crystal  space group  system  theory  remark  result
zinc blende Si0.5Ge0.5  -  (001) plane strained biaxially by -0.75%  DFT-PBE  -  strain energy per atom 1.143 meV/atom; direction-averaged in-plane stress σip (positive for tension) -1.117 GPa
hexagonal Ba3BPO7  P63mc  uniaxial ε_[0001] = +1.5%, ε⊥ = 0  DFT (r2SCAN)  -  strain energy per atom 1.068 meV/atom; uniaxial stress (tension positive) 1.803 GPa
Bi4O4SeTe  C2/m  +1.5% uniaxial strain along [001]  MACE-MPA-0 (machine-learned potential)  -  strain energy per atom 1.249 meV/atom; uniaxial stress (tension positive) 1.356 GPa
tetragonal Rb2FBr  P4/mbm  +0.5% uniaxial strain parallel to [100]  WC  -  strain energy per atom 0.063 meV/atom; uniaxial stress (tension positive) 0.125 GPa
MnZnO2  Pmc21  -3% biaxial strain in the (001) plane  PET-OMat-S (machine-learned potential)  -  strain energy per atom 12.22 meV/atom; direction-averaged in-plane stress σip (positive for tension) -5.025 GPa
Mo2CuNiAl8  P4/mmm  -1.2% biaxial strain in the (100) plane  PET-MAD-S 1.6 (machine-learned potential)  -  strain energy per atom 2.665 meV/atom; direction-averaged in-plane stress σip (positive for tension) -2.100 GPa
MgZnO2  Cm  -1.2% uniaxial strain along [010]  DFT (r2SCAN)  -  strain energy per atom 0.728 meV/atom; uniaxial stress (tension positive) -1.572 GPa
monoclinic GeSi2O6  C2  -0.8% uniaxial strain parallel to [001]  DFT-PBEsol  -  strain energy per atom 0.288 meV/atom; uniaxial stress (tension positive) -0.736 GPa
InScGaAlO6  R3  -0.75% uniaxial strain along [0001]  DFT-PBEsol  -  strain energy per atom 0.518 meV/atom; uniaxial stress (tension positive) -1.833 GPa
rhombohedral AgCuBr2  R3m  -3% uniaxial strain parallel to [0001]  GFN1-xTB (tight binding)  -  strain energy per atom 2.788 meV/atom; uniaxial stress (tension positive) -1.042 GPa
FeCoNi2  Pmm2  +1.6% biaxial strain in the (010) plane  DFT-PBEsol  doubtful  strain energy per atom 4.485 meV/atom
MgSiO3 ilmenite  -  +2% uniaxial strain parallel to [0001]  PET-OMat-S (machine-learned potential)  -  strain energy per atom 3.524 meV/atom; uniaxial stress (tension positive) 6.113 GPa
t-HfO2  -  (001) plane strained biaxially by +0.8%  DFT-PBE  -  strain energy per atom 2.389 meV/atom; direction-averaged in-plane stress σip (positive for tension) 4.435 GPa
rhombohedral Si2CGe  R3m  under biaxial strain of +1.6% in the (0001) plane, other dimensions fixed  DFT-PBE  doubtful  strain energy per atom 3.286 meV/atom
Ni3Pb2S2  R-3m  +1% biaxial strain in the (0001) plane  PET-OMat-S (machine-learned potential)  -  strain energy per atom 1.066 meV/atom; direction-averaged in-plane stress σip (positive for tension) 0.933 GPa
WMoS2Se2  P3m1  +2.4% biaxial strain in the (0001) plane  PBE+D3(BJ)  -  strain energy per atom 16.36 meV/atom; direction-averaged in-plane stress σip (positive for tension) 5.657 GPa
alpha-Si3N4  P31c  (0001) plane strained biaxially by +0.5%  DFT-PBEsol  -  strain energy per atom 0.712 meV/atom; direction-averaged in-plane stress σip (positive for tension) 2.360 GPa
trigonal GaIn3Se3S  P3m1  (0001) plane strained biaxially by +2.4%  PET-OMat-S+D3(BJ) (machine-learned potential)  -  strain energy per atom 7.979 meV/atom; direction-averaged in-plane stress σip (positive for tension) 1.838 GPa
orthorhombic ZnCd2Te3  Imm2  under biaxial strain of -3% in the (010) plane, other dimensions fixed  bond-order (force field)  -  strain energy per atom 18.86 meV/atom; direction-averaged in-plane stress σip (positive for tension) -3.339 GPa
tetragonal Ga7As6Sb  I-4m2  (001) plane strained biaxially by +0.8%  GFN1-xTB (tight binding)  -  strain energy per atom 0.785 meV/atom; direction-averaged in-plane stress σip (positive for tension) 0.618 GPa
In4PAs2Sb  R3m  -2.25% biaxial strain in the (0001) plane, other dimensions held  DFT-PBE  -  strain energy per atom 11.57 meV/atom; direction-averaged in-plane stress σip (positive for tension) -2.838 GPa
cubic ordered In0.75Ga0.25P  P-43m  -1.2% uniaxial strain parallel to [110]  PET-OMat-S (machine-learned potential)  -  strain energy per atom 1.053 meV/atom; uniaxial stress (tension positive) -1.117 GPa
δ-AuSn  P63/mmc  +3% biaxial strain in the (10-10) plane, other dimensions held  PET-OMat-S (machine-learned potential)  -  strain energy per atom 18.33 meV/atom; direction-averaged in-plane stress σip (positive for tension) 3.816 GPa
tetragonal Cs2SiCl2F4  I4/mmm  (110) plane strained biaxially by +0.5%  PET-MAD-S 1.6 (machine-learned potential)  -  strain energy per atom 0.005 meV/atom; direction-averaged in-plane stress σip (positive for tension) 0.037 GPa
tetragonal Ge5Sn  I-4m2  -0.75% uniaxial strain parallel to [001]  CHGNet 0.3.0 (machine-learned potential)  doubtful: it relaxed to a cell whose proportions differ from the given one's by over 8%  strain energy per atom 0.012 meV/atom; uniaxial stress (tension positive) -0.043 GPa
orthorhombic SnIn3  Cmmm  (010) plane strained biaxially by -1.5%  DFT-PBE  doubtful  strain energy per atom 3.188 meV/atom
orthorhombic ZrPbO3  Amm2  +1.5% uniaxial strain parallel to [010]  DFT-PBEsol  -  strain energy per atom 1.715 meV/atom; uniaxial stress (tension positive) 2.683 GPa
monoclinic Ni2Fe3  C2/m  -2.25% uniaxial strain parallel to [001]  SevenNet-0 (machine-learned potential)  -  strain energy per atom 4.214 meV/atom; uniaxial stress (tension positive) -5.466 GPa
trigonal ordered Cd0.25Zn0.75S  P3m1  +2.4% uniaxial strain parallel to [0001]  Stillinger-Weber (force field)  -  strain energy per atom 3.082 meV/atom; uniaxial stress (tension positive) 1.867 GPa
hexagonal Laves phase Fe2Ti  -  under biaxial strain of -4.5% in the (0001) plane, other dimensions fixed  EAM (force field)  -  strain energy per atom 78.40 meV/atom; direction-averaged in-plane stress σip (positive for tension) -23.03 GPa
rhombohedral AlScO3  R3m  +1% uniaxial strain parallel to [11-20]  rigid-ion Morse (force field)  -  strain energy per atom 0.699 meV/atom; uniaxial stress (tension positive) 2.160 GPa
tetragonal ordered ZnS0.5Se0.5  P-4m2  (001) plane strained biaxially by -1.6%  DFT-PBEsol  -  strain energy per atom 3.105 meV/atom; direction-averaged in-plane stress σip (positive for tension) -1.429 GPa